First-principles data

1. MgPdAu6 in Fmmm, (110)-oriented surface, 9.3 Å thick film: DFT-r2SCAN density of states within about 0.2 eV of the Fermi level 0.348 states/eV per atom
2. Ti5AlSb2 in I4/mcm, (101) surface, 9.2 Å film: DFT-HSE06 work function 3.8 eV
3. SrCu2AsSb in P4/nmm, (100)-oriented surface, 8.8 Å thick film: r2SCAN+SOC (remark: doubtful) density of states within about 0.2 eV of the Fermi level 0.476 states/eV per atom
4. Rb3O4F in I4/mmm, (100)-oriented surface, 4.0 Å thick film: SevenNet-0 (machine-learned potential) surface energy 0.2 J/m2
5. VSn2Se6 in P-31m, atomically thin sheet, 1-layer-thick film: r2SCAN+rVV10 (remark: doubtful: it includes the strain energy of another functional's geometry) formation energy -0.4 eV/atom
6. Y8GeAs4S3 in R-3m, neutral missing Y atom (VY) (next to 3 As, 1 Ge and 2 S), 32-atom host supercell, chemical potentials taken from the elemental phases: PET-OMat-S (machine-learned potential) formation energy 3.9 eV
7. ordered W0.25Mo0.75 in Pm-3n, neutral missing Mo atom (VMo), supercell size: 32 atoms: HISS density of states within about 0.4 eV of the Fermi level 0.428 states/eV per atom
8. Y6SiTe3S2 in C2/m, neutral Y vacancy (site 2 of 2), 36-atom cell: DFT-r2SCAN mean outward shift of the defect site's first shell of neighbours 0.017 Å, largest shift of a host atom 0.117 Å
9. Sc5AsSe4 in Immm, (100)-oriented surface, 5.7 Å thick film: DFT-HSE06 (remark: doubtful: it includes the strain energy of another functional's geometry) surface energy 0.9 J/m2
10. Mg2ScPd in F-43m, (110)-oriented surface, 4.7 Å thick film: DFT-HSE06 work function 3.7 eV
11. ordered TaW0.5Mo0.5 in F-43m, Nb atom occupying a Mo lattice site (NbMo), 1 out of 8: DFT-HSE06 density of states within about 0.4 eV of the Fermi level 0.652 states/eV per atom
12. NaCdAs in F-43m: DFT-PBEsol calculated gap between filled and empty levels 0.000 eV
13. MnAlF5 in Cmcm, Si atom occupying an Al lattice site (SiAl), 1 out of 6: RS-DDH (remark: doubtful: the k-mesh, or the interpolation on it, may be too coarse) calculated widest gap near the Fermi level 5.765 eV
14. Hf2Fe3Sn in P63/mmc, (10-10)-oriented surface, 13.1 Å thick film: DFT-HSE06 net magnetic moment 1.0 μB/atom
15. FePt6Ni5 in Cmmm, neutral missing Pt atom (VPt) (next to 1 Fe, 7 Ni and 4 Pt), 36-atom host supercell, chemical potentials taken from the elemental phases: PET-OMat-S (machine-learned potential) formation energy 1.8 eV
16. BiMnSe3 in P21/m, (010)-oriented surface, 3.6 Å thick film: DFT-r2SCAN electron affinity 5.0 eV